DFT results

adsorbate-free monoclinic ZrO2(-111) surface, ordered monolayer of the carboxylic acid C12H22O2 (R-COOH → RCOO* + H*, R = undec-10-enyl, H* on a surface anion), surface density 4.51 molecules per nm², 2 in each cell / rev-vdW-DF2 / n(gauche) for the tail bonds 0 per cell / mean number of adsorbate–substrate bonds 1.5 per molecule / bond length ⟨r(O_mol–Zr_surf)⟩ 2.22 angstrom
aqueous-phase scission of the germanium–oxygen bond in Ge(OH)3-OGe(OH)3 (a molecular model for GeO2) by the OH⁻ ion, explicit solvation by 6 further H2O, 1 mol dm⁻³ etchant, by an associative mechanism / PBE0-D3(BJ)/SMD//B3LYP-D4 (remark: this method missed its lab check) / ΔG‡ at 25 °C (maximum rise in G from the reactants or any prior minimum) 17.4 kJ/mol / decadic logarithm of the Eyring–Polanyi rate per bond in s⁻¹ at 25 °C with etchant at 1 mol dm⁻³ 9.7
hydroxylated monoclinic HfO2(-111), with 2.3 terminal OH and 2.3 bridging OH per nm², Cl atom (bonded to Hf, and to Hf of the surface) of intact adsorbed HfCp2Cl2, coverage 0.76 per nm² / HSE06 ΔSCF on r2SCAN+rVV10 geometries (remark: not checked against measurements) / core-level Cl 2p3/2 binding-energy shift (relative to Cl bonded to Hf in gaseous HfCp2Cl2) -0.75 eV
Cu at the Σ5 (310)[001] symmetric tilt grain boundary in fcc Ir, substituting for Ir, 4.28 solute atoms per nm² / LAK + Landauer transport (remark: the same calculation in r2SCAN missed its lab check on pure metals' clean boundaries; may not be converged) / increase in resistance-area product over the clean boundary -0.048 fΩ m² / RA 0.772 fΩ m² / mean electron reflection probability 60.9 % / area-normalised Landauer conductance, G/A 0.7886 ×10¹⁵ S/m²
amorphous Si3N4 with 4.3 F and 4.3 NH per nm², etch step (*N)3SiF + FNO(g) → (*N)2SiF2 + *N(NO) (FNO breaking the Si-N back bond), at the Si that starts bonded to F at 1.58, N at 1.73, N at 1.77 and N at 1.80 Å, whose 1.77 Å bond breaks, 1.16 nm² cell / rev-vdW-DF2//r2SCAN+rVV10 (remark: not checked against measurements; one patch of a glass that a learned potential made; one site of one small amorphous model; the surface is metastable, as it has a lower form) / E_ads of the reactant (negative if bound) -0.43 eV / ΔE_rxn (separated reactants → product, best site found) -1.35 eV
MgO (Fm-3m), Al on Mg's site next to a vacancy of Mg, charge +1, spin 1, about C2v symmetry, nucleus: O with 6 Mg at 2.08 to 2.14 Å, 2.95 Å from the atom with the most spin, mean of 4 alike / HSE / ¹⁷O isotropic hyperfine coupling constant -1.00 MHz / anisotropic part b of the ¹⁷O hyperfine interaction (A∥ = a_iso + 2b) -2.36 MHz / electric quadrupole interaction constant eQV_zz/h of O-17 -0.64 MHz / electric field gradient asymmetry parameter 0.62 / N↑ − N↓ in the atom's Voronoi cell 0.025 electrons / p-projected spin magnetization within the atom's PAW sphere 0.023 electrons
SiO2/GaN system (polar GaN orientations), O atom (bonded to 2 Si at 1.63 Å with an angle of 139°; 2.1 Å from the defect's centre; 4.7 Å into the amorphous SiO2 from the interface at the N face (000-1) of GaN) at an O vacancy (charge 0; 4.1 Å into the amorphous SiO2 from the interface at the N face (000-1) of GaN) in a stack / HSE06 ΔSCF (remark: atoms' shifts narrowly missed their lab check; one small model of the interface) / O 1s core-level shift (CLS) referenced to the same atom in the defect-free cell -0.17 eV
wurtzite GaN (P63mc), Be on Ga's site next to P on N's site, charge +1, C1 symmetry, local vibrational mode: the 8th highest of 8, mostly of atoms other than the defect's Be, in a phonon gap / r²SCAN / mode kinetic energy fraction on N at 1.73 Å from the defect's Be 0.25 / kinetic energy distribution (KED) fraction for one phosphorus atom 2.14 Å from the defect's beryllium 0.23 / fraction of the mode's kinetic energy on a nearby Ga atom (larger contribution of 2 such atoms) 0.12 / normalised kinetic energy distribution (KED) weight of the Ga atom contributing less to the mode out of 2 nearby 0.12 / proportion of the vibrational mode's kinetic energy localised on the beryllium of the defect 0.08
solid Mg(C2H12B2N)2(dme) (C2H12B2N has SMILES [BH3-][N+]([BH3-])(C)C), molecular crystal, space group C2/c, 4 formula units per primitive cell / r2SCAN+rVV10//rev-vdW-DF2 (remark: the same calculation in rev-vdW-DF2 missed its lab check on differences between like compounds) / E_sub (no ZPE or thermal corrections) 126.0 kJ/mol / enthalpy of sublimation at 298 K 122.7 kJ/mol
near-interface Si dangling-bond defect backed by one Si and two O in SiO2 on Si(111), 1.4 Å into the amorphous SiO2 from interface 1, total charge -1, reaction: Si-H + H in a bond of the channel → bare Si + H2 / r²SCAN (remark: one path at one site in one model; the bonds that change differ from those named; a lower spin state wasn't relaxed; the same calculation in HSE06 missed its lab check) / forward energy barrier 1.54 eV
the reactant complex of the gas-phase ligand exchange RuHCl(CO)3 + SiH4 → RuH2(CO)3 + SiH3Cl, singlet / ωB97M-V//ωB97X-D3(BJ) (remark: not checked against measurements) / H_rel (298 K, separated reactants as zero) -49.1 kJ/mol
reaction Rh(cod)(Cp)* → Rh(Cp)* + cod* on Rh(211) precovered with 7.3 CO per nm², 1.78 nm² cell, cod: 1,5-cyclooctadiene / harmonic transition-state theory on optB88-vdW//rev-vdW-DF2 (remark: the same calculation in rev-vdW-DF2 missed its lab check on clean surfaces' barriers; the barrier may be far too high, as the path may not begin at the reactant's lowest pose; DFT didn't follow the whole path; may be too fast, as any rise to the separated fragments isn't counted) / log10 of the probability of reaction per impinging gas molecule at 300 °C, provided the layer does not block it 0.0
bare θ-TaN(0001), ending in Ta, ordered monolayer of the carboxylic acid C5H10O2 (R-COOH → RCOO* + ½ H2, R = butyl), surface density 3.84 molecules per nm², 2 in each cell / rev-vdW-DF2 (remark: not checked against measurements; the uncoated surface has a lower, rebuilt form; a carboxylate has bent over, and binds through its carbon too) / energy change per molecule on reaction of the gas with the uncoated surface (negative if energy is released) -3.56 eV / energy change per unit area on reaction of the gas with the uncoated surface (negative if energy is released) -13.7 eV/nm²
amorphous SrTiO3, reaction Sr-O + H2 → Sr-H + H-O of one molecule with one Sr-O bond, at one 2.54 Å bond picked for a low transition state, with the attacked Sr bonded to 7 O, and the leaving O to 1 Ti and 3 Sr at angles of 100°, 104° and 146° to the bond / transition-state theory on r2SCAN+rVV10 (remark: not checked against measurements; a learned potential made the glass; other bonds change too; may be several orders of magnitude too high; the search is unsure in glasses with a metal; reducing the cations instead may be far more favourable; the attacked bond doesn't fully break; no tunnelling or back reaction) / common logarithm of the rate per bond in s⁻¹ at sorption equilibrium with 1 bar of gas at 25 °C 1.7
combined attack of HF and H3O⁺ on an AlF2(H2O)-NHAl(OH)2(H2O) cluster representing AlN with Al–N bond rupture in aqueous medium, pathway with the new ligand coordinating to the metal first, 3 additional explicit waters, preformed etchant complex at 1 mol/L / LC-ωPBE-D3(BJ)/SMD//B3LYP-D4 (remark: this method missed its lab check; the change with temperature is unreliable; the metal has fewer neighbors than in many solids, so may react far more easily than its film; the metal may hold too few waters; ωB97M-V's barriers on metals are below measured ones; forms with a further bridge, which can be much lower, were left out) / log10 of the pseudo-first-order Eyring rate constant per bond in s⁻¹ at 80 °C and 1 mol/L preassociated etchant 5.2
CO on clean Ni(100), not dissociated, surface concentration 1.04E14 cm-2 / rev-vdW-DF2 / length of the shortest adsorbate-to-surface C-Ni bond 2.03 angstrom